First-principles data

r²SCAN with a full core hole predicts that an O atom (neighbours Ga at 1.79 Å (which has 4 O), Ga at 1.79 Å (4 O); 2.98 Å from the defect) at an O vacancy (charge +2; the missing O was bonded to 2 In and 2 Zn; nearest metals Zn at 2.3 Å, Zn at 3.1 Å, In at 3.1 Å and In at 3.2 Å) in amorphous InGaZnO4 with a low mass density of 5.24 g cm⁻³ (spectrum broadened by 1 eV, photon energies calibrated using the experimental ZnO peak) (remark: not checked against measurements; a learned potential made the glass) has a X-ray absorption cross-section σ at O K-edge peak 1 of 4 of 1.03 Mb, an O K-edge XANES peak height (absolute cross section, 2nd of 4 peaks) of 0.83 Mb, an O K-edge absorption cross section at the 3rd of 4 peaks of 0.45 Mb and an O K-edge XAS intensity at the top of peak 4 of 4 (as a cross section) of 0.47 Mb.
r²SCAN with half a core hole predicts that an O atom (of a hydroxyl; neighbours Ga at 2.01 Å (which has 5 O), Ga at 2.07 Å (5 O); H at 0.974 Å; 0.97 Å from the defect) at interstitial H (charge +1; as a hydroxyl; nearest metals Ga at 2.5 Å, Ga at 2.6 Å, Ga at 2.6 Å, Ga at 3.2 Å and Ga at 3.3 Å) in Ga2O3 (amorphous) (spectrum broadened by 1 eV, photon energies calibrated using the experimental ZnO peak) (remark: not checked against measurements; a learned potential made the glass) has a X-ray absorption cross-section σ at O K-edge peak 1 of 4 of 1.16 Mb, an O K-edge XANES peak height (absolute cross section, 2nd of 4 peaks) of 1.17 Mb, an O K-edge absorption cross section at the 3rd of 4 peaks of 0.66 Mb and an O K-edge XAS intensity at the top of peak 4 of 4 (as a cross section) of 0.51 Mb.
r²SCAN with a full core hole gives an O atom (neighbours Ga at 1.81 Å (which has 4 O), Zn at 2.01 Å (4 O), In at 2.17 Å (6 O)) in amorphous In-Ga-Zn oxide (In:Ga:Zn = 1:3:2) (defect-free, quenched sample 1, 1 eV broadening, energy scale calibrated to ZnO's measured peak) (remark: not checked against measurements; a learned potential made the glass) a X-ray absorption cross-section σ at O K-edge peak 1 of 4 of 1.03 Mb, an O K-edge XANES peak height (absolute cross section, 2nd of 4 peaks) of 0.56 Mb, an O K-edge absorption cross section at the 3rd of 4 peaks of 0.83 Mb and an O K-edge XAS intensity at the top of peak 4 of 4 (as a cross section) of 0.52 Mb.
r²SCAN with a full core hole predicts that an O atom (neighbours Ga at 1.80 Å (which has 5 O), Zn at 1.94 Å (4 O), In at 2.08 Å (6 O)) in amorphous indium gallium zinc oxide with an atomic ratio of In:Ga:Zn = 2:1:2 (quenched, defect-free, sample ID 2, 1 eV broadening applied, energy calibrant: measured ZnO peak) (remark: not checked against measurements; a learned potential made the glass) has a X-ray absorption cross-section σ at O K-edge peak 1 of 2 of 1.18 Mb and an O K-edge XANES peak height (absolute cross section, 2nd of 2 peaks) of 0.88 Mb.
r²SCAN with half a core hole predicts that an O atom (neighbours Ga at 1.81 Å (which has 4 O), In at 2.11 Å (6 O), In at 2.16 Å (6 O)) in a-InGaO (In:Ga = 1:1) (sample from quench run 2, no defects, structurally rearranged to lower energy, line broadening of 1 eV, absolute energy scale set by the measured peak of ZnO) (remark: not checked against measurements; a learned potential made the glass) has a X-ray absorption cross-section σ at O K-edge peak 1 of 3 of 1.18 Mb, an O K-edge XANES peak height (absolute cross section, 2nd of 3 peaks) of 0.93 Mb and an O K-edge absorption cross section at the 3rd of 3 peaks of 0.89 Mb.
r²SCAN with a full core hole predicts that an O atom (neighbours Ga at 1.82 Å (which has 4 O), In at 2.11 Å (5 O), Zn at 2.18 Å (4 O), In at 2.22 Å (6 O); 1.58 Å from the defect) at an O vacancy (charge +2; the missing O was bonded to 1 In, 2 Ga and 1 Zn; nearest metals Zn at 2.0 Å, In at 2.1 Å, Ga at 2.2 Å, Ga at 2.3 Å and In at 3.7 Å) in amorphous In-Ga-Zn oxide (In:Ga:Zn = 3:1:2) (1 eV broadening, energy scale calibrated to ZnO's measured peak) (remark: not checked against measurements; a learned potential made the glass; includes a lasting rearrangement of the glass) has a X-ray absorption cross-section σ at O K-edge peak 1 of 2 of 1.08 Mb and an O K-edge XANES peak height (absolute cross section, 2nd of 2 peaks) of 0.80 Mb.
r²SCAN with half a core hole predicts that an O atom (neighbours Zn at 1.99 Å (which has 4 O), In at 2.06 Å (4 O), In at 2.18 Å (5 O), In at 2.44 Å (5 O); 2.7 Å from the defect) at an O vacancy (charge 0; the missing O was bonded to 2 In and 1 Zn; nearest metals Zn at 1.6 Å, In at 1.9 Å, In at 2.3 Å, Zn at 2.7 Å and Zn at 3.1 Å) in amorphous In-Zn oxide (In:Zn = 1:3) (1 eV broadening, energy scale calibrated to ZnO's measured peak) (remark: not checked against measurements; a learned potential made the glass; it may ionize in a larger cell) has a X-ray absorption cross-section σ at O K-edge peak 1 of 2 of 0.65 Mb and an O K-edge XANES peak height (absolute cross section, 2nd of 2 peaks) of 1.22 Mb.
r²SCAN with half a core hole gives the mean spectrum of 32 random O atoms in amorphous indium gallium zinc oxide with an atomic ratio of In:Ga:Zn = 3:1:1 (non-defective, convolved with a 1 eV broadening function, energies calibrated using the peak observed for ZnO) (remark: not checked against measurements; a learned potential made the glass) a X-ray absorption cross-section σ at O K-edge peak 1 of 2 of 0.91 Mb and an O K-edge XANES peak height (absolute cross section, 2nd of 2 peaks) of 0.91 Mb.
LAK with a full core hole on r²SCAN geometries predicts that the mean spectrum of 8 random O atoms in a-InGaO (In:Ga = 3:1) (quenched, defect-free, sample ID 4, 1 eV broadening applied, energy calibrant: measured ZnO peak) (remark: not checked against measurements; a learned potential made the glass) has a X-ray absorption cross-section σ at O K-edge peak 1 of 2 of 0.93 Mb and an O K-edge XANES peak height (absolute cross section, 2nd of 2 peaks) of 0.70 Mb.
r²SCAN with a full core hole gives an O atom (neighbours Zn at 1.93 Å (which has 4 O), Zn at 2.02 Å (5 O), Zn at 2.05 Å (4 O), In at 2.12 Å (5 O)) in amorphous indium gallium zinc oxide with an atomic ratio of In:Ga:Zn = 1:3:6 (quenched, defect-free, sample ID 3, 1 eV broadening applied, energy calibrant: measured ZnO peak) (remark: not checked against measurements; a learned potential made the glass) a X-ray absorption cross-section σ at O K-edge peak 1 of 3 of 0.88 Mb, an O K-edge XANES peak height (absolute cross section, 2nd of 3 peaks) of 0.76 Mb and an O K-edge absorption cross section at the 3rd of 3 peaks of 0.69 Mb.
r²SCAN with half a core hole predicts that an O atom (neighbours Zn at 2.00 Å (which has 4 O), Zn at 2.01 Å (4 O), In at 2.09 Å (5 O), In at 2.25 Å (6 O)) in a-InZnO (In:Zn = 1:1) (quenched, defect-free, sample ID 4, 1 eV broadening applied, energy calibrant: measured ZnO peak) (remark: not checked against measurements; a learned potential made the glass) has a X-ray absorption cross-section σ at O K-edge peak 1 of 3 of 0.96 Mb, an O K-edge XANES peak height (absolute cross section, 2nd of 3 peaks) of 1.18 Mb and an O K-edge absorption cross section at the 3rd of 3 peaks of 0.37 Mb.
r²SCAN with a full core hole gives an O atom (neighbours Zn at 1.97 Å (which has 4 O), Zn at 2.06 Å (4 O), In at 2.13 Å (6 O), In at 2.14 Å (6 O)) in amorphous indium gallium zinc oxide with an atomic ratio of In:Ga:Zn = 4:1:1 (quenched, defect-free, sample ID 3, 1 eV broadening applied, energy calibrant: measured ZnO peak) (remark: not checked against measurements; a learned potential made the glass) a X-ray absorption cross-section σ at O K-edge peak 1 of 4 of 0.87 Mb, an O K-edge XANES peak height (absolute cross section, 2nd of 4 peaks) of 0.88 Mb, an O K-edge absorption cross section at the 3rd of 4 peaks of 0.72 Mb and an O K-edge XAS intensity at the top of peak 4 of 4 (as a cross section) of 0.35 Mb.
r²SCAN with half a core hole predicts that an O atom (neighbours Ga at 1.80 Å (which has 4 O), Zn at 2.06 Å (5 O), In at 2.09 Å (6 O)) in amorphous indium gallium zinc oxide with an atomic ratio of In:Ga:Zn = 2:2:1 (quenched, defect-free, sample ID 4, 1 eV broadening applied, energy calibrant: measured ZnO peak) (remark: not checked against measurements; a learned potential made the glass) has a X-ray absorption cross-section σ at O K-edge peak 1 of 3 of 1.03 Mb, an O K-edge XANES peak height (absolute cross section, 2nd of 3 peaks) of 1.21 Mb and an O K-edge absorption cross section at the 3rd of 3 peaks of 0.52 Mb.
r²SCAN with half a core hole predicts that an O atom (neighbours In at 2.10 Å (which has 5 O), In at 2.18 Å (5 O), In at 2.18 Å (5 O), In at 2.52 Å (6 O)) in amorphous indium gallium zinc oxide with an atomic ratio of In:Ga:Zn = 10:1:1 (quenched, defect-free, sample ID 3, 1 eV broadening applied, energy calibrant: measured ZnO peak) (remark: not checked against measurements; a learned potential made the glass) has a X-ray absorption cross-section σ at O K-edge peak 1 of 3 of 1.21 Mb, an O K-edge XANES peak height (absolute cross section, 2nd of 3 peaks) of 0.95 Mb and an O K-edge absorption cross section at the 3rd of 3 peaks of 0.98 Mb.
r²SCAN with half a core hole predicts that an O atom (neighbours Ga at 1.77 Å (which has 4 O), Zn at 2.01 Å (5 O), In at 2.06 Å (6 O)) in amorphous indium gallium zinc oxide with an atomic ratio of In:Ga:Zn = 1:2:1 (quenched, defect-free, sample ID 4, 1 eV broadening applied, energy calibrant: measured ZnO peak) (remark: not checked against measurements; a learned potential made the glass) has a X-ray absorption cross-section σ at O K-edge peak 1 of 4 of 0.98 Mb, an O K-edge XANES peak height (absolute cross section, 2nd of 4 peaks) of 0.94 Mb, an O K-edge absorption cross section at the 3rd of 4 peaks of 0.67 Mb and an O K-edge XAS intensity at the top of peak 4 of 4 (as a cross section) of 0.47 Mb.
LAK with a full core hole on r²SCAN geometries predicts that an O atom (neighbours In at 2.12 Å (which has 6 O), In at 2.15 Å (5 O), In at 2.27 Å (6 O), In at 2.29 Å (6 O)) in amorphous indium gallium zinc oxide with an atomic ratio of In:Ga:Zn = 5:1:3 (quenched, defect-free, sample ID 4, 1 eV broadening applied, energy calibrant: measured ZnO peak) (remark: not checked against measurements; a learned potential made the glass) has a X-ray absorption cross-section σ at O K-edge peak 1 of 3 of 1.06 Mb, an O K-edge XANES peak height (absolute cross section, 2nd of 3 peaks) of 0.74 Mb and an O K-edge absorption cross section at the 3rd of 3 peaks of 0.75 Mb.
LAK with a full core hole on r²SCAN geometries predicts that an O atom (of a hydroxyl; neighbours Zn at 2.01 Å (which has 4 O), In at 2.29 Å (6 O), In at 2.40 Å (5 O); H at 0.993 Å; 0.99 Å from the defect) at interstitial H (charge +1; as a hydroxyl; nearest metals Zn at 2.3 Å, Zn at 2.3 Å, In at 2.6 Å, Ga at 2.8 Å and In at 3.0 Å) in amorphous indium gallium zinc oxide with an atomic ratio of In:Ga:Zn = 2:1:1 (spectrum broadened by 1 eV, photon energies calibrated using the experimental ZnO peak) (remark: not checked against measurements; a learned potential made the glass) has a X-ray absorption cross-section σ at O K-edge peak 1 of 2 of 1.13 Mb and an O K-edge XANES peak height (absolute cross section, 2nd of 2 peaks) of 1.23 Mb.
r²SCAN with a full core hole gives an O atom (neighbours Zn at 1.94 Å (which has 3 O), Zn at 1.96 Å (4 O), Zn at 2.11 Å (4 O), Zn at 2.26 Å (4 O); 2.72 Å from the defect) at an O vacancy (charge 0; the missing O was bonded to 1 In, 1 Ga and 2 Zn; nearest metals Ga at 1.7 Å, Zn at 1.7 Å, In at 1.8 Å, Zn at 2.3 Å and In at 3.4 Å) in amorphous indium gallium zinc oxide with an atomic ratio of In:Ga:Zn = 1:1:2 (spectrum broadened by 1 eV, photon energies calibrated using the experimental ZnO peak) (remark: not checked against measurements; a learned potential made the glass) a X-ray absorption cross-section σ at O K-edge peak 1 of 2 of 1.11 Mb and an O K-edge XANES peak height (absolute cross section, 2nd of 2 peaks) of 0.47 Mb.
r²SCAN with a full core hole gives an O atom (neighbours Zn at 1.95 Å (which has 4 O), In at 2.11 Å (5 O), In at 2.18 Å (5 O), Zn at 2.21 Å (5 O); 2.82 Å from the defect) at an O vacancy (charge +2; the missing O was bonded to 1 In and 3 Zn; nearest metals Zn at 2.4 Å, Zn at 2.4 Å, Zn at 2.4 Å, In at 2.6 Å and Zn at 3.1 Å) in amorphous indium gallium zinc oxide with an atomic ratio of In:Ga:Zn = 1:1:4 (spectrum broadened by 1 eV, photon energies calibrated using the experimental ZnO peak) (remark: not checked against measurements; a learned potential made the glass; includes a lasting rearrangement of the glass) a X-ray absorption cross-section σ at O K-edge peak 1 of 4 of 0.77 Mb, an O K-edge XANES peak height (absolute cross section, 2nd of 4 peaks) of 0.88 Mb, an O K-edge absorption cross section at the 3rd of 4 peaks of 0.46 Mb and an O K-edge XAS intensity at the top of peak 4 of 4 (as a cross section) of 0.35 Mb.